Simulation summary

compound  space group  functional  photon energy hν at the 1 per micron onset of direct absorption [eV]  calculated absorption onset relative to the band gap [eV]  photon energy hν at the 10 per micron onset of direct absorption [eV]  direct contribution to the absorption coefficient at 589 nm [per μm]  ideal PCE at 0.5 μm absorber thickness (direct transitions only) [%]
tetragonal ordered NaI0.2Cl0.8  I4/m  r2SCAN+rVV10 shifted to the HSE06 gap  5.76  0.05  6.77  0.00  0.0